Calculated properties

formula	space group	system	theory	remark	result
α-Al2O3	-	pair made of a substitutional Ca impurity at the Al site and a substitutional Si impurity at the Al site (Ca_Al–Si_Al), charge +2, spin 1, about C1 symmetry, nucleus: Ca with 6 O at 2.07 to 2.35 Å, part of the defect, 4.13 Å from the atom with the most spin	HSE06	-	eQV_zz/h for ⁴³Ca 4.11 MHz; quadrupole asymmetry parameter 0.73; Voronoi spin population of the atom 0.028 electrons; spin-up minus spin-down s occupation in the atom's PAW sphere 0.007 electrons; spin-up minus spin-down p occupation in the atom's PAW sphere 0.010 electrons; d-orbital spin population in the atom's PAW sphere 0.017 electrons
monoclinic ZrO2	P21/c	Ca on Zr's site next to Si on Zr's site, charge -1, spin 1/2, about C1 symmetry, nucleus: Ca with 7 O at 2.19 to 2.61 Å, part of the defect, 4.69 Å from the atom with the most spin	HSE06	this charge is never the stable one	eQV_zz/h for ⁴³Ca -5.15 MHz; quadrupole asymmetry parameter 0.58; Voronoi spin population of the atom 0.005 electrons; spin-up minus spin-down p occupation in the atom's PAW sphere 0.001 electrons; d-orbital spin population in the atom's PAW sphere 0.002 electrons
rutile SnO2	P42/mnm	Ca on Sn's site, charge +1, spin 3/2, about Cs symmetry, nucleus: Ca with 6 O at 2.16 to 2.36 Å, part of the defect, 2.29 Å from the atom with the most spin	PBEsol on HSE06 geometries	the ground state is unsure; not a gapped ground state in this method	eQV_zz/h for ⁴³Ca -3.65 MHz; Voronoi spin population of the atom -0.011 electrons